Simulation summary

[PBEsol] AlNO4 (I-4): elastic modulus C33 = 65.77 GPa, elastic modulus C44 = 33.12 GPa
[PBE] Ti2Si (R-3m): elastic modulus C33 = 159.0 GPa, elastic modulus C44 = 88.96 GPa
[PBE] wurtzite BeTe: elastic modulus C33 = 132.5 GPa, elastic modulus C44 = 33.40 GPa
[PBEsol] wurtzite InP (P6₃mc, no. 186): elastic modulus C33 = 130.5 GPa, elastic modulus C44 = 26.34 GPa
[PBE+D3] Cs2S (P63/mmc): elastic modulus C33 = 22.18 GPa, elastic modulus C44 = 11.53 GPa
[PBE] InSc₂N₃ (P3̄m1, no. 164): elastic modulus C33 = 364.6 GPa, elastic modulus C44 = 92.04 GPa, VRH Poisson's ratio = 0.244, polycrystalline longitudinal sound velocity = 7.727 km s⁻¹, polycrystalline transverse sound velocity = 4.494 km s⁻¹, Debye temperature (elastic) = 647.8 K
[PBEsol] CaSrPI (P4/mmm, no. 123): elastic modulus C33 = 125.8 GPa, elastic modulus C44 = 15.61 GPa
[rVV10] Mo2SeTe3 (P3m1): elastic modulus C33 = 51.68 GPa, elastic modulus C44 = 15.36 GPa, VRH Poisson's ratio = 0.234
[PBE] Al₂PSb (P4̄m2, no. 115): elastic modulus C33 = 96.73 GPa, elastic modulus C44 = 45.00 GPa, VRH Poisson's ratio = 0.259, empirical-model Hv = 5.461 GPa, polycrystalline longitudinal sound velocity = 5.712 km s⁻¹, polycrystalline transverse sound velocity = 3.258 km s⁻¹
[PBEsol] CdS (P6₃mc, no. 186), on the lattice of CdSe: elastic modulus C33 = 64.64 GPa, elastic modulus C44 = 17.21 GPa, VRH Poisson's ratio = 0.247, polycrystalline longitudinal sound velocity = 3.686 km s⁻¹, polycrystalline transverse sound velocity = 2.137 km s⁻¹, Debye temperature (elastic) = 231.8 K [measured: unstrained CdS (P63mc): longitudinal speed of sound = 4.47 km/s, transverse speed of sound = 1.8 km/s (300 K); unstrained CdS (hexagonal, P63mc): C33 = 93.8 GPa (single crystal, constant electric field), C44 = 14.3 GPa (single crystal), Poisson's ratio = 0.38 (polycrystal, 293 K); unstrained CdS (wurtzite, P63mc): Debye temperature = 220 K]
[PBE] AgLi₃O₃ (P4₂/mnm, no. 136): elastic modulus C33 = 111.4 GPa, elastic modulus C44 = 29.46 GPa, VRH Poisson's ratio = 0.301, polycrystalline longitudinal sound velocity = 5.551 km s⁻¹, polycrystalline transverse sound velocity = 2.962 km s⁻¹, Debye temperature (elastic) = 444.9 K
[PBEsol] GaBP2 (P-4m2): elastic modulus C33 = 227.9 GPa, elastic modulus C44 = 100.6 GPa
[LDA] 1T-SnSe₂ (P3̄m1, no. 164): elastic modulus C33 = 32.95 GPa, elastic modulus C44 = 11.03 GPa, VRH Poisson's ratio = 0.276
[PBEsol] CuSnPF (P4/mmm, no. 123): elastic modulus C33 = 322.3 GPa, elastic modulus C44 = 19.32 GPa, VRH Poisson's ratio = 0.297, polycrystalline longitudinal sound velocity = 4.795 km s⁻¹, polycrystalline transverse sound velocity = 2.575 km s⁻¹, Debye temperature (elastic) = 333.5 K
[r2SCAN+rVV10] Cd₂SeTe (P3m1, no. 156): elastic modulus C33 = 77.00 GPa, elastic modulus C44 = 11.18 GPa, VRH Poisson's ratio = 0.371, polycrystalline longitudinal sound velocity = 3.378 km s⁻¹, polycrystalline transverse sound velocity = 1.532 km s⁻¹, Debye temperature (elastic) = 162.9 K
[PBEsol] Al₃Ag₂La (P6/mmm, no. 191): elastic modulus C33 = 181.8 GPa, elastic modulus C44 = 58.69 GPa, VRH Poisson's ratio = 0.253, polycrystalline longitudinal sound velocity = 5.156 km s⁻¹, polycrystalline transverse sound velocity = 2.963 km s⁻¹, Debye temperature (elastic) = 364.8 K